DFT results

Crystal  Case  Theory  Remark  Energy (enthalpy) relative to AbbA BccB stacking [meV per unit cell]  Distance from the top atomic plane of the lower layer to the bottom atomic plane of the upper layer [Å]
stack of two identically oriented InSe monolayers with a lateral offset midway between those of AbbA BccB and AbbA CaaC  under a normal load of 0.5 GPa, stacking sequence read from the bottom, uppercase = anion  optB86b-vdW  not checked against measurements; sensitive to the choice of valence shells  26.04  3.051